Simulation summary

With r2SCAN+rVV10, we obtain for ThIrPb [P-62m] an E_f of -0.7 eV/atom.

Calculations on Ta₂NbPS₁₀ [Pmm2, no. 25] with DFT-r2SCAN (remark: doubtful: it includes the strain energy of another functional's geometry) yield an E_f of -0.5 eV/atom.

Calculations on cubic PbHfO₃ [Pm3̄m, no. 221] (starting symmetry: Pmmm) with DFT-PBE yield an E_f of -2.5 eV/atom.

With DFT-PBE, we obtain for Na₂CuClBr₂ [P3m1, no. 156] an E_f of -1.2 eV/atom.

Calculations on CoNi3Si8 [Cmmm] with DFT-PBEsol (remark: doubtful: it includes the strain energy of another functional's geometry) yield an E_f of -0.5 eV/atom.

Calculations on ordered PdGe₀.₅Si₀.₅ [P2₁/m, no. 11] with SCAN (remark: doubtful: it includes the strain energy of another functional's geometry) yield an E_f of -0.6 eV/atom.

With DFT (LDA), we obtain for Pb₂ZrSnO₆ [R3m, no. 160] an E_f of -2.3 eV/atom.

Calculations on YSc₂InN₄ [P4/mmm, no. 123] with DFT-PBE yield an E_f of -1.2 eV/atom.